Crystal & Symmetry & System & Functional & Remark & Result \\
\hline
1T-tungsten disulfide & - & - & rev-vdW-DF2 & - & density of states within about 0.2 eV of the Fermi level 0.414 states/eV per atom; mean Fermi velocity 4.345 10⁵ m/s \\
Hf$_2$NbGa intermetallic & Cmcm & on the lattice of Hf2NbAl & DFT-PBEsol & - & density of states within about 0.2 eV of the Fermi level 0.836 states/eV per atom; shear modulus (Hill average) 48.99 GPa; Young's modulus (Hill average) 129.8 GPa; Poisson's ratio (Hill average) 0.325; longitudinal speed of sound in a polycrystal 4.054 km/s; transverse speed of sound in a polycrystal 2.066 km/s \\
Au$_3$Sn$_4$ intermetallic & C2/m & - & DFT-HSE06 & - & density of states within about 0.2 eV of the Fermi level 0.332 states/eV per atom \\
MoCo$_5$PtAl intermetallic & Amm2 & - & rSCAN & doubtful & density of states within about 0.2 eV of the Fermi level 0.924 states/eV per atom; spin polarisation near the Fermi level -31.74 %; largest spin moment on one atom 1.463 μB \\
TiNi$_3$ intermetallic & Pmmn & - & DFT-PBEsol & - & density of states within about 0.2 eV of the Fermi level 0.494 states/eV per atom; shear modulus (Hill average) 87.91 GPa; Young's modulus (Hill average) 231.8 GPa; Poisson's ratio (Hill average) 0.318; longitudinal speed of sound in a polycrystal 6.342 km/s; transverse speed of sound in a polycrystal 3.274 km/s \\
Ti$_6$CoAu intermetallic & I4/mmm & - & DFT (LDA) & - & density of states within about 0.2 eV of the Fermi level 1.177 states/eV per atom \\
Cu$_2$CoSn intermetallic & F$\bar{4}$3m & on the lattice of Au2CoSn & HISS & - & density of states within about 0.2 eV of the Fermi level 0.201 states/eV per atom; spin polarisation near the Fermi level -3.74 %; largest spin moment on one atom 2.031 μB \\
TaNi$_2$B$_4$ (tantalum nickel boride) & Immm & - & HSE03 & - & density of states within about 0.2 eV of the Fermi level 0.279 states/eV per atom \\
CoAu$_2$CuIn$_2$ intermetallic & P3m1 & - & DFT-PBEsol & - & density of states within about 0.2 eV of the Fermi level 0.646 states/eV per atom; spin polarisation near the Fermi level -43.17 %; largest spin moment on one atom 0.766 μB \\
MgCu4Sn-type MgLaNi$_4$ & - & -3% biaxial strain in the (001) plane & DFT (LDA) & - & density of states within about 0.2 eV of the Fermi level 0.962 states/eV per atom \\
Ba2Ag3Se2S2 & I4/mmm & - & DFT-PBEsol & - & density of states within about 0.2 eV of the Fermi level 0.229 states/eV per atom \\
IrCu4Ag4 & I4/mmm & - & DFT-r2SCAN & - & density of states within about 0.2 eV of the Fermi level 0.369 states/eV per atom \\
Nb$_5$Ni$_2$ intermetallic & I4/mmm & on the lattice of Nb5Pd2 & DFT-PBEsol & - & density of states within about 0.2 eV of the Fermi level 1.101 states/eV per atom \\
RuCu3Al6 & P3m1 & - & GAM & - & density of states within about 0.2 eV of the Fermi level 0.216 states/eV per atom \\
ScAuIn$_5$ intermetallic & P4/mmm & -2% uniaxial strain along [001] & HLE17 & - & density of states within about 0.2 eV of the Fermi level 0.486 states/eV per atom \\
YCu$_2$Sn$_2$ intermetallic & P4/nmm & -1% biaxial strain in the (001) plane & DFT-PBEsol & - & density of states within about 0.2 eV of the Fermi level 0.334 states/eV per atom; energy relative to the unstrained cell 1.499 meV/atom; mean in-plane stress, positive in tension -1.244 GPa \\